Calculations on LaPdGaAl2 [Imm2] with PBEsol yield a wavenumber of the lowest-lying optical phonon at the Brillouin zone centre (negative if imaginary) of 74.61 cm-1.
With PET-OMat-S (machine-learned potential), we obtain for Ru2Co3Ni2 [R3m, #160] a wavenumber of the lowest-lying optical phonon at the Brillouin zone centre (negative if imaginary) of 60.74 cm-1.
Calculations on Na3BrI2 [I4/mmm, #139] with PET-OMAD-S (machine-learned potential) yield a wavenumber of the lowest-lying optical phonon at the Brillouin zone centre (negative if imaginary) of 35.06 cm-1.
Calculations on MgZr2N3 [Pnma, #62] with PBEsol yield a wavenumber of the lowest-lying optical phonon at the Brillouin zone centre (negative if imaginary) of 118.0 cm-1.
Calculations on Au2Cu8Ge [C2/m] with MACE-MPA-0 (machine-learned potential) yield a wavenumber of the lowest-lying optical phonon at the Brillouin zone centre (negative if imaginary) of 45.36 cm-1.
Calculations on Cd2Zn3S2Se3 [R3m, #160] with PBEsol yield a wavenumber of the lowest-lying optical phonon at the Brillouin zone centre (negative if imaginary) of 29.52 cm-1.
Calculations on Pd2AuSi4 [R-3m, #166] with PBEsol yield a wavenumber of the lowest-lying optical phonon at the Brillouin zone centre (negative if imaginary) of 25.20 cm-1.
Calculations on CaCuBi [P4/nmm, #129] with SevenNet-l3i5 (machine-learned potential) yield a wavenumber of the lowest-lying optical phonon at the Brillouin zone centre (negative if imaginary) of 33.66 cm-1.
With PET-OMat-S (machine-learned potential), we obtain for TiNbNi2Zn2 [P-3m1, #164] a wavenumber of the lowest-lying optical phonon at the Brillouin zone centre (negative if imaginary) of 90.01 cm-1.
With MACE-MPA-0 (machine-learned potential), we obtain for Fe2Pd8Au [C2/m, #12] a wavenumber of the lowest-lying optical phonon at the Brillouin zone centre (negative if imaginary) of 86.80 cm-1.
With PET-OMAD-S (machine-learned potential), we obtain for Y2GeSb [Cmcm, #63] a wavenumber of the lowest-lying optical phonon at the Brillouin zone centre (negative if imaginary) of 46.02 cm-1.
Calculations on Ba2AuO2Br [R-3m, #166] with SevenNet-l3i5 (machine-learned potential) yield a wavenumber of the lowest-lying optical phonon at the Brillouin zone centre (negative if imaginary) of 34.69 cm-1.
Calculations on Ga3AlBAs5 [Cm, #8] with MACE-MPA-0 (machine-learned potential) yield a wavenumber of the lowest-lying optical phonon at the Brillouin zone centre (negative if imaginary) of 70.54 cm-1.
With PBEsol, we obtain for LaZrTe3 [C2/m, #12] a wavenumber of the lowest-lying optical phonon at the Brillouin zone centre (negative if imaginary) of 62.91 cm-1.
With PET-OMat-S (machine-learned potential), we obtain for MnNi3Ga2 [P-3m1] a wavenumber of the lowest-lying optical phonon at the Brillouin zone centre (negative if imaginary) of 79.84 cm-1.
Calculations on Nb5TiC6 [C2/m, #12] with PBEsol yield a wavenumber of the lowest-lying optical phonon at the Brillouin zone centre (negative if imaginary) of 138.9 cm-1.
Calculations on Tl3In2I5 [C2/m, #12] with PET-OMat-S (machine-learned potential) yield a wavenumber of the lowest-lying optical phonon at the Brillouin zone centre (negative if imaginary) of 22.79 cm-1.
With MACE-MPA-0 (machine-learned potential), we obtain for Ni6AuZn5 [P2/m, #10] a wavenumber of the lowest-lying optical phonon at the Brillouin zone centre (negative if imaginary) of 58.14 cm-1.
With PBEsol, we obtain for Fe5Ge [P-3m1, #164] a wavenumber of the lowest-lying optical phonon at the Brillouin zone centre (negative if imaginary) of 168.8 cm-1.
Calculations on FeCo4Ni2 [R3m, #160] with PBEsol yield a wavenumber of the lowest-lying optical phonon at the Brillouin zone centre (negative if imaginary) of 61.50 cm-1.
Calculations on NiAsO4 [I41md, #109] with MACE-MPA-0 (machine-learned potential) yield a wavenumber of the lowest-lying optical phonon at the Brillouin zone centre (negative if imaginary) of 114.5 cm-1.
Calculations on TiWMoAl [F-43m] with EAM (force field) yield a wavenumber of the lowest-lying optical phonon at the Brillouin zone centre (negative if imaginary) of 155.4 cm-1.
Calculations on ScAgSnS3 [Cmcm, #63] with MACE-MPA-0 (machine-learned potential) yield a wavenumber of the lowest-lying optical phonon at the Brillouin zone centre (negative if imaginary) of -32.05 cm-1.
Calculations on Ca2MgWN4 [Pmn21, #31] with PBEsol yield a wavenumber of the lowest-lying optical phonon at the Brillouin zone centre (negative if imaginary) of 97.01 cm-1.
Calculations on Zr3TiAs4 [P3m1, #156] with MACE-MPA-0 (machine-learned potential) yield a wavenumber of the lowest-lying optical phonon at the Brillouin zone centre (negative if imaginary) of 90.82 cm-1.
Calculations on LaYRhCu [F-43m, #216] with PET-OMAD-S (machine-learned potential) yield a wavenumber of the lowest-lying optical phonon at the Brillouin zone centre (negative if imaginary) of 63.88 cm-1.
With PET-OMat-S (machine-learned potential), we obtain for PtSnSe [Pca21] a wavenumber of the lowest-lying optical phonon at the Brillouin zone centre (negative if imaginary) of 72.24 cm-1.
With EAM (force field), we obtain for Ti4TaAl5 [P4/mmm, #123] (remark: doubtful: it relaxed to a cell whose proportions differ from the given one's by over 8%) a wavenumber of the lowest-lying optical phonon at the Brillouin zone centre (negative if imaginary) of 31.48 cm-1.
With PBEsol, we obtain for MnFe2Pt [I4/mmm, #139] (remark: not the ground state) a wavenumber of the lowest-lying optical phonon at the Brillouin zone centre (negative if imaginary) of 145.3 cm-1.
Calculations on NbMo2Al8 [C2/m, #12] with PBEsol yield a wavenumber of the lowest-lying optical phonon at the Brillouin zone centre (negative if imaginary) of 124.1 cm-1.
Calculations on Ba3MgAg2 [P4/mmm] with SevenNet-l3i5 (machine-learned potential) yield a wavenumber of the lowest-lying optical phonon at the Brillouin zone centre (negative if imaginary) of 32.09 cm-1.
With PBEsol, we obtain for YFeGe [I4/mmm, #139] a wavenumber of the lowest-lying optical phonon at the Brillouin zone centre (negative if imaginary) of 121.1 cm-1.